Calculated properties

Compound  Case  Theory  Remark  Decimal log of the ratio of uptake rates on TiN(100) and on SiO2 at 250 °C  Decimal log of the ratio of uptake rates on TiN(100) and on SiO2 at 350 °C
bare TiN(100) versus amorphous SiO2 with 4.1 OH per nm²  initial uptake of (2,4-dimethylpentadienyl)(ethylcyclopentadienyl)ruthenium after the inhibitor butanethiol (100 Pa; a full layer wherever it stays), precursor at 10 Pa  transition-state theory on r²SCAN+rVV10 (no better than guessing on published processes)  this method missed its lab check on sticking probabilities; first steps on ideal surfaces, not a film's selectivity; one patch of a glass that a learned potential made; the slab has a lower form; this approach missed its lab check on selectivity; uptake on SiO2 is rough; uptake on TiN(100) is rough  -69.0  -58.9